When the aqueous [Ta(SO3)(OH)3(H2O)] complex (distorted octahedral, singlet, ligand bound by 2 O; ligand, in any protonation state: sulfite) is calculated with B3LYP-D4/C-PCM with no outer waters, the O–H distance for the bond involving the most positive hydrogen atom is 0.972 Å, the ZPE correction is 194.0 kJ mol⁻¹ and the tantalum coordination number (CN) is 6. When the reaction Zn* + F* + HCOOH(g) → Zn(HCOO)* + HF(g) at a top Zn atom (originally bonded to 4 F and 1 O) on fluorinated wurtzite ZnO(10-10), with 11.9 F per nm² (1.34 nm² cell) is calculated with HSE06-D3(BJ)//r2SCAN+rVV10 (remark: not checked against measurements; the surface is metastable, as it has a lower form), the ligand-uptake reaction energy is -0.21 eV. When a Zn atom (bonded to 4 O at 1.92 to 2.08 Å) in a-In–Ga–Zn–O with cation ratio In:Ga:Zn = 1:3:2 (defect-free quenched configuration #3) is calculated with r2SCAN with semicore states (remark: such values missed their lab check; a learned potential made the glass), the ⁶⁷Zn C_Q is 17.9 MHz. We ran r2SCAN on GaN (wurtzite), Li content 12.5% and Ta content 12.5% of cation sites (zero stress, one Ga36Li6Ta6N48 special quasirandom structure (SQS)) (remark: not checked against measurements; functionals disagree widely) and found that its k_t^2 is 0.4 %. We ran binary-encounter-Bethe (BEB) theory on Hartree-Fock orbitals with an ωB97M-V threshold on gaseous tBuF (name: tert-butyl fluoride) (remark: not checked against measurements) and found that its Maxwellian-averaged ionization rate coefficient at an electron temperature of 2 eV is 1.1e-16 m³/s, its Maxwellian-averaged ionization rate coefficient at an electron temperature of 3 eV is 1.2e-15 m³/s, its Maxwellian-averaged ionization rate coefficient at an electron temperature of 5 eV is 9.9e-15 m³/s and its Maxwellian-averaged ionization rate coefficient at an electron temperature of 10 eV is 6.3e-14 m³/s. When the metathesis reaction SiF4 + Al(C2H5)3 → SiF3CH2CH3 + Al(C2H5)2F in the gas phase is calculated with PW6B95-D3(BJ)//ωB97X-D3(BJ) (remark: not checked against measurements), the enthalpy change from reactants to products at 298 K is -77.1 kJ mol⁻¹. When HCHO(ads) on W(110) is calculated with r2SCAN+rVV10//rev-vdW-DF2 (remark: the same calculation in rev-vdW-DF2 missed its lab check), the adsorption energy (negative values indicate binding) is -2.85 eV and the formation energy E_f with respect to gaseous CH4, H2O and H2 is -0.24 eV. When a single gas-phase pair of neutral Al and Au atoms (lowest-energy spin-unrestricted solution found) is calculated with scalar-relativistic r2SCAN, the expectation value of the S² operator with the atoms 0.6 Å apart is 2.01, the expectation value of the S² operator with the atoms 0.7 Å apart is 2.01, the expectation value of the S² operator with the atoms 0.8 Å apart is 2.01, the expectation value of the S² operator with the atoms 0.9 Å apart is 6.00, the expectation value of the S² operator with the atoms 1 Å apart is 2.80 and the expectation value of the S² operator with the atoms 1.1 Å apart is 2.01. When orthorhombic titanium disilicide in Fddd (structure type C54, axis convention c > a > b, tensile axis [101], other σ_ij = 0) is calculated with PBEsol (remark: the same calculation in r2SCAN missed its lab check), the ideal tensile strength (first maximum of the true stress) is 22.7 GPa. We ran transition-state theory on r2SCAN+rVV10 on the reaction Hf(NMe2)4 → Hf(NMe2)3* + NMe2* (Hf(NMe2)4 = tetrakis(dimethylamido)hafnium) at a full inhibitor layer of acetylacetone (enol) (bound by Hacac → C5H7O2* + ½ H2; 2.5 per nm²) on clean ruthenium (0001) surface (lateral cell area 1.57 nm², under 10 Pa of gas) (remark: not checked against measurements; from a constrained structure, not a true saddle; other bonds change too; the inhibitors move aside, over an unknown barrier; with estimated vibrations) and found that its log10 of the site-normalised net rate (s⁻¹) at 150 °C, parallel reactions not considered is -13.2, its log10 of the site-normalised net rate (s⁻¹) at 250 °C, parallel reactions not considered is -12.0 and its log10 of the site-normalised net rate (s⁻¹) at 350 °C, parallel reactions not considered is -11.1. We ran LAK on r2SCAN geometries on Si-site-doped SiGe (F-43m) with 7.3×10²⁰ Bi atoms per cm³ (3.12% of that sublattice) (neutral dopants arranged periodically in an ordered alloy, fixed undoped r2SCAN cell, without spin-orbit interaction) (remark: the same calculation in HSE06 missed its lab check) and found that its theoretical electron-induced band gap change in the pristine host (jellium model, equal carrier density) is -0.003 eV, its electron optical mass in the jellium-doped pure host at equal carrier density is 0.376 mₑ and its Drude plasma frequency of the pristine host with the same electron concentration and a uniform compensating background is 1.64 eV. We ran scalar-relativistic LDA on an isolated pair of neutral Fe and Nb atoms (lowest electronic state found, classical scattering by the repulsive part of the potential, by centre-of-mass energy) (remark: not checked against measurements) and found that its diffusion cross-section Q⁽¹⁾ at E = 100 eV is 3.44 Å², its diffusion cross-section Q⁽¹⁾ at E = 300 eV is 2.29 Å², its diffusion cross-section Q⁽¹⁾ at E = 1000 eV is 1.34 Å² and its diffusion cross-section Q⁽¹⁾ at E = 3000 eV is 0.704 Å². We ran ωB97M-V/SMD//B3LYP-D4 on the first transition state in the aqueous cleavage of the Si-O bond of SiH2(OH)-OSiH3 (a cluster model of hydrogen silsesquioxane) by OH⁻ (3 further explicit waters, etchant at 1 mol/L, associative path; at this point: Si-O forms and 2 H transfers) and found that its Si(central)–O(leaving) Wiberg index is 0.61, its intrinsic atomic orbital partial charge on the central silicon atom is 1.36 e, its q_IAO(leaving O) is -1.04 e and its Wiberg bond index (WBI) for the incipient Si–O bond is 0.24. We ran r2SCAN on Sc-doped, O-deficient Pca2_1 HfO2 with Sc on 6.25% of cation sites and O vacancies on 1.56% (charge-compensating) plus 1.56% (uncompensated) of the O sites (at zero stress, single quasirandom Hf30Sc2O62 supercell without domain walls, tensor axes: 1 long axis, 3 along P (P = 0 in fluorite)) (remark: not checked against measurements) and found that its second-order elastic constant C11 is 372 GPa, its second-order elastic constant C22 is 395 GPa, its second-order elastic constant C33 is 396 GPa, its second-order elastic constant C23 is 130 GPa, its second-order elastic constant C13 is 111 GPa and its second-order elastic constant C12 is 145 GPa. We ran r2SCAN+rVV10//rev-vdW-DF2 on CHCHCHCHC(ads) → CHCHCHC(ads) + CH(ads) on TiSi(210) (Si termination, cell axes b < c < a) (remark: the same calculation in rev-vdW-DF2 missed its lab check; the barrier may be too low, as DFT didn't follow the whole path) and found that its forward activation barrier from the adsorbed reactant is 1.23 eV. We ran HISS on V_O–H complex near the a-Al2O3/a-In3GaZn2O8 interface (distance from interface 2 into the amorphous Al2O3: 0.4 Å) (remark: one site in one model; the passivant doesn't stay bonded at the defect; a nearby site is lower; a lower state of another sort isn't counted; includes a wider rearrangement of the stack; its depth differs with its charge; the same calculation in HSE06 missed its lab check) and found that its thermodynamic charge-state transition energy (+3/+1) measured from the valence band top of amorphous In3GaZn2O8 is 2.71 eV.